Calculated properties

crystal & space group & case & method & remark & result \\
\hline
TaNi$_{2}$Te$_{3}$ & #11 & r2SCAN structure, axes b < a < c & r2SCAN + Boltzmann transport with a constant relaxation time & this method missed its lab check on Hall coefficients for a constant mean free path; without dispersion, so weakly bound layers or chains may lie too far apart; the mean Hall coefficient's sign depends on the scattering that is assumed; so anisotropic that a polycrystal's value can lie far from the mean; numerically unsure, as it hardly conducts in one direction & orientationally averaged weak-field ordinary Hall coefficient at 295 K -4.07 ×10⁻¹⁰ m³/C \\
rock-salt HfC & Fm-3m & - & RPBE + Boltzmann transport with electron-phonon scattering & the same calculation in r2SCAN missed its lab check on Hall coefficients for a constant mean free path & ordinary low-field Hall coefficient R$_{H}$ at 295 K (negative for electrons) 2.88 ×10⁻¹⁰ m³/C; Hall mobility limited by electron-phonon scattering at T = 295 K 21 cm² V⁻¹ s⁻¹ \\
CdPd$_{3}$O$_{4}$ & #223 & r2SCAN structure & r2SCAN + Boltzmann transport with a constant mean free path & this method missed its lab check; it has a gap, or nearly one, in some functional, so may be no metal; the mean Hall coefficient's sign depends on the scattering that is assumed; the bands' parts of the mean Hall coefficient nearly cancel, so unequal scattering could change even its sign & ordinary low-field Hall coefficient R$_{H}$ at 295 K (negative for electrons) -5.28 ×10⁻¹⁰ m³/C \\
Ni5Ga3 & Cmmm & r2SCAN structure, axes c < a < b & r2SCAN + Boltzmann transport with a constant mean free path & this method missed its lab check; a component's sign depends on the scattering that is assumed & ordinary low-field Hall coefficient R$_{H}$ for B ∥ a at 295 K (negative for electrons) -2.39 ×10⁻¹⁰ m³/C; ordinary Hall effect (OHE) coefficient in a weak b-axis magnetic field at 295 K (negative for electrons) -3.37 ×10⁻¹⁰ m³/C; low-field ordinary Hall coefficient R$_{H}$ at 295 K for B ∥ c -0.672 ×10⁻¹⁰ m³/C; orientationally averaged weak-field ordinary Hall coefficient at 295 K -2.14 ×10⁻¹⁰ m³/C \\
Y$_{3}$WB$_{7}$ & #63 & r2SCAN structure, axes a < c < b & PBEsol + Boltzmann transport with a constant mean free path & the same calculation in r2SCAN missed its lab check & ordinary low-field Hall coefficient R$_{H}$ for B ∥ a at 295 K (negative for electrons) -19.5 ×10⁻¹⁰ m³/C; ordinary Hall effect (OHE) coefficient in a weak b-axis magnetic field at 295 K (negative for electrons) -35.9 ×10⁻¹⁰ m³/C; low-field ordinary Hall coefficient R$_{H}$ at 295 K for B ∥ c 0.118 ×10⁻¹⁰ m³/C; orientationally averaged weak-field ordinary Hall coefficient at 295 K -18.4 ×10⁻¹⁰ m³/C \\
Hf5Pd9P7 & Amm2 & r2SCAN structure, axes a < c < b & r2SCAN + Boltzmann transport with a constant relaxation time & this method missed its lab check on Hall coefficients for a constant mean free path; so anisotropic that a polycrystal's value can lie far from the mean & ordinary low-field Hall coefficient R$_{H}$ for B ∥ a at 295 K (negative for electrons) -19.9 ×10⁻¹⁰ m³/C; ordinary Hall effect (OHE) coefficient in a weak b-axis magnetic field at 295 K (negative for electrons) 0.421 ×10⁻¹⁰ m³/C; low-field ordinary Hall coefficient R$_{H}$ at 295 K for B ∥ c 21.8 ×10⁻¹⁰ m³/C; orientationally averaged weak-field ordinary Hall coefficient at 295 K 0.780 ×10⁻¹⁰ m³/C \\
ZrPtGa & #190 & r2SCAN structure & LAK + Boltzmann transport with a constant relaxation time & the same calculation in r2SCAN missed its lab check on Hall coefficients for a constant mean free path; so anisotropic that a polycrystal's value can lie far from the mean & ordinary low-field Hall coefficient R$_{H}$ for B ∥ a at 295 K (negative for electrons) -7.02 ×10⁻¹⁰ m³/C; low-field ordinary Hall coefficient R$_{H}$ at 295 K for B ∥ c -4.00 ×10⁻¹⁰ m³/C; orientationally averaged weak-field ordinary Hall coefficient at 295 K -6.01 ×10⁻¹⁰ m³/C \\
LiIrAl$_{2}$ & #225 & r2SCAN structure & HSE06 + Boltzmann transport with a constant relaxation time & the same calculation in r2SCAN missed its lab check on Hall coefficients for a constant mean free path & ordinary low-field Hall coefficient R$_{H}$ at 295 K (negative for electrons) 0.703 ×10⁻¹⁰ m³/C \\
PdAl & #198 & r2SCAN structure & LAK + Boltzmann transport with a constant relaxation time & the same calculation in r2SCAN missed its lab check on Hall coefficients for a constant mean free path & ordinary low-field Hall coefficient R$_{H}$ at 295 K (negative for electrons) 2.19 ×10⁻¹⁰ m³/C \\
MgCu4Sn & F-43m & r2SCAN structure & r2SCAN + SOC + Boltzmann transport with a constant relaxation time & the same calculation in r2SCAN missed its lab check on Hall coefficients for a constant mean free path; the mean Hall coefficient's sign depends on the scattering that is assumed & ordinary low-field Hall coefficient R$_{H}$ at 295 K (negative for electrons) -2.48 ×10⁻¹⁰ m³/C \\
S-Al$_{2}$CuMg & - & r2SCAN structure, axes a < c < b & r2SCAN + Boltzmann transport with a constant relaxation time & this method missed its lab check on Hall coefficients for a constant mean free path & ordinary low-field Hall coefficient R$_{H}$ for B ∥ a at 295 K (negative for electrons) 1.25 ×10⁻¹⁰ m³/C; ordinary Hall effect (OHE) coefficient in a weak b-axis magnetic field at 295 K (negative for electrons) 1.92 ×10⁻¹⁰ m³/C; low-field ordinary Hall coefficient R$_{H}$ at 295 K for B ∥ c 2.36 ×10⁻¹⁰ m³/C; orientationally averaged weak-field ordinary Hall coefficient at 295 K 1.84 ×10⁻¹⁰ m³/C \\
Sc$_{3}$Ni$_{4}$Si$_{4}$ & #71 & r2SCAN structure, axes a < b < c & PBEsol + Boltzmann transport with a constant mean free path & the same calculation in r2SCAN missed its lab check; a component's sign depends on the scattering that is assumed & ordinary low-field Hall coefficient R$_{H}$ for B ∥ a at 295 K (negative for electrons) 5.03 ×10⁻¹⁰ m³/C; ordinary Hall effect (OHE) coefficient in a weak b-axis magnetic field at 295 K (negative for electrons) 3.27 ×10⁻¹⁰ m³/C; low-field ordinary Hall coefficient R$_{H}$ at 295 K for B ∥ c -2.45 ×10⁻¹⁰ m³/C; orientationally averaged weak-field ordinary Hall coefficient at 295 K 1.95 ×10⁻¹⁰ m³/C \\
Rh$_{5}$B$_{4}$ & #194 & r2SCAN structure & r2SCAN + Boltzmann transport with a constant relaxation time & this method missed its lab check on Hall coefficients for a constant mean free path; a component's sign depends on the scattering that is assumed & ordinary low-field Hall coefficient R$_{H}$ for B ∥ a at 295 K (negative for electrons) 4.79 ×10⁻¹⁰ m³/C; low-field ordinary Hall coefficient R$_{H}$ at 295 K for B ∥ c -0.892 ×10⁻¹⁰ m³/C; orientationally averaged weak-field ordinary Hall coefficient at 295 K 2.90 ×10⁻¹⁰ m³/C \\
Sc$_{2}$Pt & #62 & r2SCAN structure, axes b < a < c & PBEsol + Boltzmann transport with a constant mean free path & the same calculation in r2SCAN missed its lab check; so anisotropic that a polycrystal's value can lie far from the mean & ordinary low-field Hall coefficient R$_{H}$ for B ∥ a at 295 K (negative for electrons) -2.05 ×10⁻¹⁰ m³/C; ordinary Hall effect (OHE) coefficient in a weak b-axis magnetic field at 295 K (negative for electrons) 1.44 ×10⁻¹⁰ m³/C; low-field ordinary Hall coefficient R$_{H}$ at 295 K for B ∥ c 2.66 ×10⁻¹⁰ m³/C; orientationally averaged weak-field ordinary Hall coefficient at 295 K 0.681 ×10⁻¹⁰ m³/C \\
1T-TiTe2 & P-3m1 & r2SCAN structure & LAK + Boltzmann transport with a constant relaxation time & the same calculation in r2SCAN missed its lab check on Hall coefficients for a constant mean free path; without dispersion, so weakly bound layers or chains may lie too far apart; the lattice has imaginary phonons at 295 K in one or more functionals; the mean Hall coefficient's sign depends on the scattering that is assumed; so anisotropic that a polycrystal's value can lie far from the mean & ordinary low-field Hall coefficient R$_{H}$ for B ∥ a at 295 K (negative for electrons) -22.4 ×10⁻¹⁰ m³/C; low-field ordinary Hall coefficient R$_{H}$ at 295 K for B ∥ c 22.2 ×10⁻¹⁰ m³/C; orientationally averaged weak-field ordinary Hall coefficient at 295 K -7.51 ×10⁻¹⁰ m³/C \\
LuAuSi & P-6m2 & r2SCAN structure & r2SCAN + Boltzmann transport with a constant relaxation time & this method missed its lab check on Hall coefficients for a constant mean free path; the mean Hall coefficient's sign depends on the scattering that is assumed & ordinary low-field Hall coefficient R$_{H}$ for B ∥ a at 295 K (negative for electrons) 32.7 ×10⁻¹⁰ m³/C; low-field ordinary Hall coefficient R$_{H}$ at 295 K for B ∥ c 93.9 ×10⁻¹⁰ m³/C; orientationally averaged weak-field ordinary Hall coefficient at 295 K 53.1 ×10⁻¹⁰ m³/C \\
TlMo$_{6}$Se$_{8}$ & #148 & r2SCAN structure & PBEsol + Boltzmann transport with a constant mean free path & the same calculation in r2SCAN missed its lab check; a component's sign depends on the scattering that is assumed & ordinary low-field Hall coefficient R$_{H}$ for B ∥ a at 295 K (negative for electrons) 5.38 ×10⁻¹⁰ m³/C; low-field ordinary Hall coefficient R$_{H}$ at 295 K for B ∥ c -4.79 ×10⁻¹⁰ m³/C; orientationally averaged weak-field ordinary Hall coefficient at 295 K 1.99 ×10⁻¹⁰ m³/C \\
Ca$_{5}$Pd$_{6}$Ge$_{6}$ & #229 & r2SCAN structure & HSE06 + Boltzmann transport with a constant relaxation time & the same calculation in r2SCAN missed its lab check on Hall coefficients for a constant mean free path; the mean Hall coefficient's sign depends on the scattering that is assumed & ordinary low-field Hall coefficient R$_{H}$ at 295 K (negative for electrons) 0.200 ×10⁻¹⁰ m³/C \\
Li$_{2}$RhGa & #216 & - & r2SCAN + Boltzmann transport with electron-phonon scattering & this method missed its lab check on Hall coefficients for a constant mean free path & ordinary low-field Hall coefficient R$_{H}$ at 295 K (negative for electrons) 0.402 ×10⁻¹⁰ m³/C; Hall mobility limited by electron-phonon scattering at T = 295 K 4.9 cm² V⁻¹ s⁻¹ \\
Td-TaIrTe$_{4}$ & - & r2SCAN structure, axes a < b < c & HSE06 + Boltzmann transport with a constant mean free path & the same calculation in r2SCAN missed its lab check; without dispersion, so weakly bound layers or chains may lie too far apart; its Fermi surface is small, so slight doping could change this greatly; this method found a gap on its coarse mesh, which may be false; a component's sign depends on the scattering that is assumed; so anisotropic that a polycrystal's value can lie far from the mean; numerically unsure, as it hardly conducts in one direction & ordinary low-field Hall coefficient R$_{H}$ for B ∥ a at 295 K (negative for electrons) 458 ×10⁻¹⁰ m³/C; ordinary Hall effect (OHE) coefficient in a weak b-axis magnetic field at 295 K (negative for electrons) 190 ×10⁻¹⁰ m³/C; low-field ordinary Hall coefficient R$_{H}$ at 295 K for B ∥ c 398 ×10⁻¹⁰ m³/C; orientationally averaged weak-field ordinary Hall coefficient at 295 K 349 ×10⁻¹⁰ m³/C \\
SrNi2Ge2 & I4/mmm & r2SCAN structure & PBEsol + Boltzmann transport with a constant mean free path & the same calculation in r2SCAN missed its lab check & ordinary low-field Hall coefficient R$_{H}$ for B ∥ a at 295 K (negative for electrons) 0.090 ×10⁻¹⁰ m³/C; low-field ordinary Hall coefficient R$_{H}$ at 295 K for B ∥ c 0.622 ×10⁻¹⁰ m³/C; orientationally averaged weak-field ordinary Hall coefficient at 295 K 0.267 ×10⁻¹⁰ m³/C \\
antiperovskite Y$_{3}$AlC & - & r2SCAN structure & PBEsol + Boltzmann transport with a constant mean free path & the same calculation in r2SCAN missed its lab check; its Fermi surface is small, so slight doping could change this greatly & ordinary low-field Hall coefficient R$_{H}$ at 295 K (negative for electrons) -85.9 ×10⁻¹⁰ m³/C \\
YAu$_{3}$ & #59 & r2SCAN structure, axes a < c < b & r2SCAN + SOC + Boltzmann transport with a constant mean free path & the same calculation in r2SCAN missed its lab check; the mean Hall coefficient's sign depends on the scattering that is assumed & ordinary low-field Hall coefficient R$_{H}$ for B ∥ a at 295 K (negative for electrons) -1.75 ×10⁻¹⁰ m³/C; ordinary Hall effect (OHE) coefficient in a weak b-axis magnetic field at 295 K (negative for electrons) 0.494 ×10⁻¹⁰ m³/C; low-field ordinary Hall coefficient R$_{H}$ at 295 K for B ∥ c 3.67 ×10⁻¹⁰ m³/C; orientationally averaged weak-field ordinary Hall coefficient at 295 K 0.805 ×10⁻¹⁰ m³/C \\
LuCd$_{2}$ & #191 & r2SCAN structure & HSE06 + Boltzmann transport with a constant mean free path & the same calculation in r2SCAN missed its lab check; the lattice has imaginary phonons at 295 K in one or more functionals; the mean Hall coefficient's sign depends on the scattering that is assumed & ordinary low-field Hall coefficient R$_{H}$ for B ∥ a at 295 K (negative for electrons) -1.61 ×10⁻¹⁰ m³/C; low-field ordinary Hall coefficient R$_{H}$ at 295 K for B ∥ c 2.16 ×10⁻¹⁰ m³/C; orientationally averaged weak-field ordinary Hall coefficient at 295 K -0.358 ×10⁻¹⁰ m³/C \\
HfIrGe & #62 & r2SCAN structure, axes b < a < c & HSE06 + Boltzmann transport with a constant mean free path & the same calculation in r2SCAN missed its lab check; the mean Hall coefficient's sign depends on the scattering that is assumed & ordinary low-field Hall coefficient R$_{H}$ for B ∥ a at 295 K (negative for electrons) -1.52 ×10⁻¹⁰ m³/C; ordinary Hall effect (OHE) coefficient in a weak b-axis magnetic field at 295 K (negative for electrons) 1.22 ×10⁻¹⁰ m³/C; low-field ordinary Hall coefficient R$_{H}$ at 295 K for B ∥ c 0.237 ×10⁻¹⁰ m³/C; orientationally averaged weak-field ordinary Hall coefficient at 295 K -0.021 ×10⁻¹⁰ m³/C \\
Lu$_{3}$Ir$_{2}$Ge$_{3}$ & #63 & r2SCAN structure, axes a < b < c & r2SCAN + SOC + Boltzmann transport with a constant relaxation time & the same calculation in r2SCAN missed its lab check on Hall coefficients for a constant mean free path; the mean Hall coefficient's sign depends on the scattering that is assumed; so anisotropic that a polycrystal's value can lie far from the mean & ordinary low-field Hall coefficient R$_{H}$ for B ∥ a at 295 K (negative for electrons) -4.38 ×10⁻¹⁰ m³/C; ordinary Hall effect (OHE) coefficient in a weak b-axis magnetic field at 295 K (negative for electrons) 4.22 ×10⁻¹⁰ m³/C; low-field ordinary Hall coefficient R$_{H}$ at 295 K for B ∥ c 7.17 ×10⁻¹⁰ m³/C; orientationally averaged weak-field ordinary Hall coefficient at 295 K 2.34 ×10⁻¹⁰ m³/C \\
Ba$_{2}$N & #166 & r2SCAN structure & LAK + Boltzmann transport with a constant relaxation time & the same calculation in r2SCAN missed its lab check on Hall coefficients for a constant mean free path; without dispersion, so weakly bound layers or chains may lie too far apart; so anisotropic that a polycrystal's value can lie far from the mean & ordinary low-field Hall coefficient R$_{H}$ for B ∥ a at 295 K (negative for electrons) -14.9 ×10⁻¹⁰ m³/C; low-field ordinary Hall coefficient R$_{H}$ at 295 K for B ∥ c -6.83 ×10⁻¹⁰ m³/C; orientationally averaged weak-field ordinary Hall coefficient at 295 K -12.2 ×10⁻¹⁰ m³/C \\
SrPtSb & P-6m2 & r2SCAN structure & r2SCAN + SOC + Boltzmann transport with a constant relaxation time & the same calculation in r2SCAN missed its lab check on Hall coefficients for a constant mean free path; without dispersion, so weakly bound layers or chains may lie too far apart; so anisotropic that a polycrystal's value can lie far from the mean & ordinary low-field Hall coefficient R$_{H}$ for B ∥ a at 295 K (negative for electrons) 2.15 ×10⁻¹⁰ m³/C; low-field ordinary Hall coefficient R$_{H}$ at 295 K for B ∥ c 6.20 ×10⁻¹⁰ m³/C; orientationally averaged weak-field ordinary Hall coefficient at 295 K 3.50 ×10⁻¹⁰ m³/C \\
La2PI2 & P-3m1 & r2SCAN structure & HSE06 + Boltzmann transport with a constant mean free path & the same calculation in r2SCAN missed its lab check; without dispersion, so weakly bound layers or chains may lie too far apart; so anisotropic that a polycrystal's value can lie far from the mean; numerically unsure, as it hardly conducts in one direction & ordinary low-field Hall coefficient R$_{H}$ for B ∥ a at 295 K (negative for electrons) -5.68 ×10⁻¹⁰ m³/C; low-field ordinary Hall coefficient R$_{H}$ at 295 K for B ∥ c -10.2 ×10⁻¹⁰ m³/C; orientationally averaged weak-field ordinary Hall coefficient at 295 K -7.17 ×10⁻¹⁰ m³/C \\
Zr$_{6}$PtSb$_{2}$ & #189 & r2SCAN structure & HSE06 + Boltzmann transport with a constant relaxation time & the same calculation in r2SCAN missed its lab check on Hall coefficients for a constant mean free path; so anisotropic that a polycrystal's value can lie far from the mean & ordinary low-field Hall coefficient R$_{H}$ for B ∥ a at 295 K (negative for electrons) -0.719 ×10⁻¹⁰ m³/C; low-field ordinary Hall coefficient R$_{H}$ at 295 K for B ∥ c 27.8 ×10⁻¹⁰ m³/C; orientationally averaged weak-field ordinary Hall coefficient at 295 K 8.78 ×10⁻¹⁰ m³/C \\
Ni$_{2}$ZnGe & #225 & r2SCAN structure & LAK + Boltzmann transport with a constant relaxation time & the same calculation in r2SCAN missed its lab check on Hall coefficients for a constant mean free path & ordinary low-field Hall coefficient R$_{H}$ at 295 K (negative for electrons) 0.556 ×10⁻¹⁰ m³/C \\
SrIn$_{3}$ & #194 & r2SCAN structure & HSE06 + Boltzmann transport with a constant relaxation time & the same calculation in r2SCAN missed its lab check on Hall coefficients for a constant mean free path & ordinary low-field Hall coefficient R$_{H}$ for B ∥ a at 295 K (negative for electrons) 0.525 ×10⁻¹⁰ m³/C; low-field ordinary Hall coefficient R$_{H}$ at 295 K for B ∥ c 6.16 ×10⁻¹⁰ m³/C; orientationally averaged weak-field ordinary Hall coefficient at 295 K 2.40 ×10⁻¹⁰ m³/C \\